Q: What does ωB97X-D3(BJ) (ωB97X-V for some structures) give for the gas-phase protolysis MoHCp(CO)3 + CH3OH → MoH(CH3O)(CO)3 + CpH?
A: The activation entropy at 298 K and 1 bar (from separated reactants, singlet path) is -154.7 J/(mol K) and the zero-point contribution to the activation enthalpy (from separated reactants, singlet path) is -11.6 kJ/mol.

Q: What does ωB97X-D3(BJ) give for the gas-phase oxidative addition WCp2 + SiH2Cl2 → W(SiH2Cl)Cp2Cl?
A: The activation entropy at 298 K and 1 bar (from separated reactants, triplet path) is -178.4 J/(mol K) and the zero-point contribution to the activation enthalpy (from separated reactants, triplet path) is 7.9 kJ/mol.